First-principles data

When a neutral Al-on-Co antisite in NbCo2Al (P4/mmm) (32-atom cell) is calculated with rSCAN, the density of states within about 0.4 eV of the Fermi energy is 0.635 states/eV per atom.
We ran PBEsol on Ge substituting for Si (site 2 of 2) in Ba3SrSi8 (R32) (1 in 16) and found that its ΔE_sub is -0.1 eV.
When Sr2RuSnO6 (I4/m) is calculated with r²SCAN (remark: not the ground state), the calculated bandgap is 0.4 eV.
We ran PET-OMat-S (machine-learned potential) on HfZrN₂(11-20) (P-6m2) (9.4 Å thin film) and found that its surface energy γ is 1.9 J/m^2.